Q: What does r2SCAN meta-GGA give for a neutral Mg vacancy in Ca2Mg6Y (space group P6/mmm) (27-atom cell, from the pure elements)?
A: The formation energy is 1.2 eV.

Task: estimate the DFT (PBEsol) result for a neutral missing N atom (v_N) (next to 2 Ti and 4 W) in N6TaTi2W3 (space group #25) (24-atom host supercell, chemical potentials taken from the elemental phases).
Answer: formation energy 3.6 eV

Q: What does HSE06 hybrid DFT give for neutral interstitial C (C_i) in N5NbZr4 (space group #166) (30-atom host supercell, chemical potentials taken from the elemental phases) (remark: doubtful: it includes the strain energy of another functional's geometry)?
A: The formation energy is 3.7 eV.

Q: What does r2SCAN meta-GGA give for neutral interstitial Ca (Ca_i) in Ca3FeN3 (space group #176) (28-atom host supercell, chemical potentials taken from the elemental phases)?
A: The formation energy is 1.0 eV.

Q: What does MACE-MPA-0 (machine-learned potential) give for a neutral missing O atom (v_O) in Bi2IO4Yb (space group #123) (32-atom host supercell, chemical potentials taken from the elemental phases)?
A: The formation energy is -0.1 eV.

Task: estimate the r2SCAN meta-GGA result for a neutral missing Ni atom (v_Ni) (4-fold site) in Ni5PtSe8 (space group #119) (28-atom host supercell, chemical potentials taken from the elemental phases).
Answer: formation energy 0.7 eV

Task: estimate the r²SCAN+rVV10 result for neutral antisite Ta on the Ru sublattice (Ta_Ru) (next to 2 Ta and 6 Ti) in Ru6TaTi5 (space group #71) (24-atom host supercell, chemical potentials taken from the elemental phases).
Answer: formation energy 1.7 eV

Q: What does r²SCAN+SOC give for a neutral missing B atom (v_B) in BLaPtRh2 (space group #123) (30-atom host supercell, chemical potentials taken from the elemental phases) (remark: doubtful: it includes the strain energy of another functional's geometry)?
A: The formation energy is 1.0 eV.

Q: What does DFT (PBEsol) give for a neutral missing La atom (v_La) in Ga2LaSc (space group #123) (32-atom host supercell, chemical potentials taken from the elemental phases)?
A: The formation energy is 1.8 eV.

Task: estimate the PET-OMAD-S (machine-learned potential) result for a neutral C interstitial in BaMgAu (space group P-6m2) (24-atom cell, from the pure elements).
Answer: formation energy 2.2 eV

Q: What does PBEsol+D3 give for neutral interstitial Cd (Cd_i) in Cd4HgS6Zn (space group #156) (36-atom host supercell, chemical potentials taken from the elemental phases) (remark: doubtful: it includes the strain energy of another functional's geometry)?
A: The formation energy is 1.3 eV.

Task: estimate the rev-vdW-DF2 result for a neutral missing Cu atom (v_Cu) (next to 4 Ag and 8 Cu) in AgCu6Pt (space group #123) (32-atom host supercell, chemical potentials taken from the elemental phases) (remark: doubtful: it includes the strain energy of another functional's geometry).
Answer: formation energy 0.7 eV

Task: estimate the DFT (PBEsol) result for a neutral As vacancy in InGa2N2As (space group Imm2) (30-atom cell, from the pure elements).
Answer: formation energy -1.4 eV

Task: estimate the SevenNet-l3i5 (machine-learned potential) result for neutral antisite Co on the Ru sublattice (Co_Ru) (next to 1 Co, 5 Ru and 8 Ti) in CoRu3TaTi3 (space group #99) (32-atom host supercell, chemical potentials taken from the elemental phases).
Answer: formation energy 0.9 eV

Task: estimate the N12 result for neutral interstitial O (O_i) in Cu3S3TaTe (space group #160) (32-atom host supercell, chemical potentials taken from the elemental phases) (remark: doubtful: it includes the strain energy of another functional's geometry).
Answer: formation energy -0.7 eV

Q: What does r²SCAN+SOC give for neutral interstitial Pd (Pd_i) in Ca2Pd3Sb4 (space group #139) (36-atom host supercell, chemical potentials taken from the elemental phases) (remark: doubtful: it includes the strain energy of another functional's geometry)?
A: The formation energy is 0.1 eV.

Task: estimate the r2SCAN meta-GGA result for a neutral Te vacancy (site 1 of 4) in Ge6SSeTe4 (space group P1) (24-atom cell, from the pure elements).
Answer: formation energy 2.0 eV

Q: What does HSE06 hybrid DFT give for neutral antisite Ru on the Zr sublattice (Ru_Zr) in Ga8RuZr2 (space group #123) (44-atom host supercell, chemical potentials taken from the elemental phases) (remark: doubtful: it includes the strain energy of another functional's geometry)?
A: The formation energy is 2.7 eV.

Task: estimate the vdW-DF-cx result for neutral interstitial As (As_i) in AsGa5InP5 (space group #8) (36-atom host supercell, chemical potentials taken from the elemental phases) (remark: doubtful: it includes the strain energy of another functional's geometry).
Answer: formation energy 3.0 eV

Q: What does DFT (PBEsol) give for a neutral missing Al atom (v_Al) in AgAlCu2Sc4 (space group #166) (32-atom host supercell, chemical potentials taken from the elemental phases)?
A: The formation energy is 1.7 eV.

Q: What does PET-OMat-S (machine-learned potential) give for neutral antisite Mn on the Ti sublattice (Mn_Ti) in Mn4MoTi (space group #216) (24-atom host supercell, chemical potentials taken from the elemental phases)?
A: The formation energy is 0.7 eV.

Q: What does r2SCAN meta-GGA give for a neutral missing Al atom (v_Al) in aluminium antimonide (AlSb) (space group #136) (32-atom host supercell, Al-rich regime) (remark: doubtful)?
A: The formation energy is 2.9 eV.

Task: estimate the r2SCAN meta-GGA result for neutral interstitial Te (Te_i) in AlCuGa4Te8 (space group #111) (28-atom host supercell, chemical potentials taken from the elemental phases).
Answer: formation energy 2.5 eV

Task: estimate the r2SCAN meta-GGA result for a neutral missing N atom (v_N) (site 2 of 3) in Hf4N5Sc (space group #166) (30-atom host supercell, chemical potentials taken from the elemental phases) (remark: doubtful).
Answer: formation energy 3.6 eV

Q: What does r²SCAN+rVV10 give for a neutral missing B atom (v_B) in BMgNi3 (space group #221) (35-atom host supercell, chemical potentials taken from the elemental phases)?
A: The formation energy is -0.1 eV.

Task: estimate the DFT-LDA result for a neutral missing As atom (v_As) (site 2 of 5) in Al5As5GaSb (space group #156) (48-atom host supercell, chemical potentials taken from the elemental phases) (remark: doubtful: it includes the strain energy of another functional's geometry).
Answer: formation energy 3.1 eV

Task: estimate the PET-OMat-S (machine-learned potential) result for a neutral missing Cl atom (v_Cl) in AlClH4Na2O4 (space group #129) (48-atom host supercell, chemical potentials taken from the elemental phases).
Answer: formation energy 3.1 eV

Task: estimate the r2SCAN meta-GGA result for a neutral Ir vacancy (8-fold site) in RuIr2NiAl4 (space group P4mm) (32-atom cell, from the pure elements).
Answer: formation energy 2.2 eV

Q: What does MS1 give for a neutral Ti vacancy (site 2 of 2) in ZrTi4NbN6 (space group P2/m) (24-atom cell, from the pure elements) (remark: doubtful: it includes the strain energy of another functional's geometry)?
A: The formation energy is 2.4 eV.

Task: estimate the PBEsol+D3 result for a neutral Si vacancy in BaSi (space group Pnma) (32-atom cell, Si-rich) (remark: doubtful: it includes the strain energy of another functional's geometry).
Answer: formation energy 1.7 eV

Q: What does WC give for a neutral missing Cs atom (v_Cs) (4-fold site) in Cs3O4Os (space group #139) (32-atom host supercell, chemical potentials taken from the elemental phases) (remark: doubtful: it includes the strain energy of another functional's geometry)?
A: The formation energy is 1.8 eV.

Task: estimate the DFT (PBEsol) result for neutral interstitial He (He_i) in Cd2Sb2Yb (space group #164) (30-atom host supercell, chemical potentials taken from the elemental phases).
Answer: formation energy 0.4 eV